trigonal K2PdC2 in P-3m1 by GLLB-SC (remark: doubtful) → harmonic mean of the directional hole effective masses 0.745 m_e
tetragonal Na2HgO2 in I4/mmm by r2SCAN (remark: doubtful) → harmonic mean of the directional hole effective masses 1.937 m_e
3C-SiC in F-43m, (001) in-plane biaxial strain of -0.5% by r2SCAN → harmonic mean of the directional hole effective masses 0.464 m_e [measured: unstrained SiC (3C, F-43m): hole mass 0.45 m_e]
zinc-blende AlAs in F-43m, -1.2% uniaxial strain along [110] by PBEsol+D3 → harmonic mean of the directional hole effective masses 0.245 m_e
rhombohedral ordered Mg0.5Hg0.5Se0.5Te0.5 in R3m by PBEsol (remark: doubtful: the gap is so narrow that the bands may be inverted) → harmonic mean of the directional hole effective masses 0.078 m_e
CdTe, P = 4.5 GPa by PBE → harmonic mean of the directional hole effective masses 0.167 m_e [measured: CdTe (F-43m) at ambient pressure: hole mass 0.63 m_e]
sphalerite (ZnS), P = 4.5 GPa by AM05 → harmonic mean of the directional hole effective masses 0.378 m_e [measured: ZnS (zincblende, F-43m) at ambient pressure: hole mass 0.59 m_e (300 K)]
tetragonal SnZnS2 in P-4m2 by r2SCAN (remark: doubtful: the gap is so narrow that the bands may be inverted) → harmonic mean of the directional hole effective masses 0.400 m_e
hexagonal LiIS3 in P6_3 by PBEsol+D3 → harmonic mean of the directional hole effective masses 0.780 m_e
cubic ordered Cs0.75K0.25F in Pm-3m by PBE (remark: doubtful) → harmonic mean of the directional hole effective masses 1.962 m_e
HfNiGe in F-43m by PBE → harmonic mean of the directional hole effective masses 0.501 m_e, VRH shear modulus G 81.77 GPa, Young's modulus E in the Hill approximation 206.0 GPa, C11 245.9 GPa, C12 91.35 GPa
rhombohedral KRhO2 in R-3m by PBE (remark: doubtful) → harmonic mean of the directional hole effective masses 9.065 m_e
cubic Cs4H3F in Pm-3m by WC → harmonic mean of the directional hole effective masses 0.593 m_e
wurtzite AlN in P63mc, -1% biaxial strain in the (0001) plane by PBE → harmonic mean of the directional hole effective masses 0.764 m_e, elastic strain energy 3.134 meV atom⁻¹, mean biaxial stress (tension positive) -4.681 GPa
cubic ordered Cs0.75K0.25I in Pm-3m by PBE → harmonic mean of the directional hole effective masses 1.284 m_e, VRH shear modulus G 4.27 GPa, Young's modulus E in the Hill approximation 11.01 GPa, maximum phonon frequency at Γ (simulation cell) 65.57 1/cm, alloy formation enthalpy from the Fm-3m parent compounds KI and CsI 18.04 meV atom⁻¹, Poisson's ratio (Voigt–Reuss–Hill average) 0.289
tetragonal Li2CN2 in I4/mmm, (001) in-plane biaxial strain of +1.5% by LDA → harmonic mean of the directional hole effective masses 1.062 m_e, elastic strain energy 0.842 meV atom⁻¹, mean biaxial stress (tension positive) 1.051 GPa
tetragonal In2AlAs2Sb in I-4m2 by r2SCAN → harmonic mean of the directional hole effective masses 0.094 m_e
hexagonal BAs in P-6m2 by rev-vdW-DF2 (remark: doubtful) → harmonic mean of the directional hole effective masses 0.289 m_e
ZnO by PBE+D3(BJ) → harmonic mean of the directional hole effective masses 0.491 m_e [measured: hole mass 0.59 m_e (wurtzite, single value)]
GaAs, shear strain of +0.75% between the [110] and [001] directions by PBEsol → harmonic mean of the directional hole effective masses 0.063 m_e, elastic strain energy 0.215 meV atom⁻¹, tangential stress 0.399 GPa [measured: unstrained GaAs (F-43m): hole mass 0.5 m_e (averaged)]
fluorite-type BaCl2, P = 6 GPa by PBEsol → harmonic mean of the directional hole effective masses 0.961 m_e
tetragonal ordered In0.25Al0.75P in P-4m2 by LDA → harmonic mean of the directional hole effective masses 0.302 m_e
cristobalite-type BPO4 in I-4, P = 1.5 GPa by PBE+D3(BJ) (remark: doubtful) → harmonic mean of the directional hole effective masses 2.318 m_e
trigonal BeZnS2 in P3m1, ε = +3% along [0001], all other strain components zero by LDA (VWN) → harmonic mean of the directional hole effective masses 0.518 m_e
CaC2-type BaO2, P = 5 GPa by PBE+D3(BJ) → harmonic mean of the directional hole effective masses 2.799 m_e
tetragonal NaMgAs in P4/nmm, (001) in-plane biaxial strain of -2% by TASK → harmonic mean of the directional hole effective masses 0.596 m_e
antifluorite Li2Te in Fm-3m by PBEsol → harmonic mean of the directional hole effective masses 0.447 m_e, VRH shear modulus G 18.76 GPa, Young's modulus E in the Hill approximation 45.85 GPa, C11 48.20 GPa, C12 17.10 GPa, C44 21.28 GPa
dolomite (CaMgC2O6) by PBEsol (remark: doubtful) → harmonic mean of the directional hole effective masses 3.872 m_e
rock-salt CaS in Fm-3m by LDA → harmonic mean of the directional hole effective masses 0.451 m_e
zinc-blende AlP in F-43m, (001) in-plane biaxial strain of -1.5% by PBE → harmonic mean of the directional hole effective masses 0.350 m_e, elastic strain energy 3.850 meV atom⁻¹, mean biaxial stress (tension positive) -1.991 GPa
ZnSe by PBEsol → harmonic mean of the directional hole effective masses 0.217 m_e, VRH shear modulus G 28.81 GPa, Young's modulus E in the Hill approximation 75.36 GPa, C11 89.29 GPa, C12 53.43 GPa [measured: hole mass 0.6 m_e (zincblende, 300 K), shear modulus 29.1 GPa, Young's modulus 70.97 GPa, C11 85.9 GPa (298 K), C12 48.81 GPa (cubic, single crystal, 298 K, constant E)]
vacancy-ordered double perovskite Cs2SnCl6, P = 4.5 GPa by PBEsol (remark: doubtful) → harmonic mean of the directional hole effective masses 1.079 m_e